{"formula": "gaseous C2F5CH2OH", "case": "name: 2,2,3,3,3-pentafluoro-1-propanol", "xc": "binary-encounter-Bethe (BEB) theory on Hartree-Fock orbitals with an ωB97M-V threshold", "remark": "not checked against measurements", "total electron-impact ionization cross section at 12 eV [Å²]": 0.0275, "total electron-impact ionization cross section at 15 eV [Å²]": 0.229, "total electron-impact ionization cross section at 20 eV [Å²]": 1.07, "total electron-impact ionization cross section at 30 eV [Å²]": 4.24, "total electron-impact ionization cross section at 50 eV [Å²]": 8.25, "total electron-impact ionization cross section at 70 eV [Å²]": 10.1}
{"formula": "charge-compensated Y/Sc co-doped polar orthorhombic Hf0.5Zr0.5O2 (Pca2_1) with Y on 3.12% and Sc on 3.12% of cation sites and vacancies on 1.56% of O sites", "case": "σ = 0, Hf15Zr15YScO63 SQS (one configuration), homogeneous P reversal through P4_2/nmc", "xc": "DFT (PBEsol)", "remark": "not checked against measurements", "ΔEsw (switching barrier) [meV per formula unit]": 45.1, "energy offset of the reversed-polarization state from the starting state, without dopant migration [meV per formula unit]": 9.3, "Ps along c (ΔP/2) [μC cm⁻²]": 50.3}